A Zn dopant on an Al site (12-fold site) in Al5RhZr (space group P4/mmm) (dopant: Zn, 2.5%) was studied in MS-PBEl, where its density of states within about 0.4 eV of the Fermi level equals 0.303 states/eV per atom.